With MACE-MPA-0 (machine-learned potential), we obtain for ordered HgSe₀.₅Te₀.₅ (space group #115) (67% unlike-species pairs, P-4m2 ordering) a total energy with respect to the P-4m2 configuration with 33% unlike-atom pairs of 0.479 meV atom⁻¹.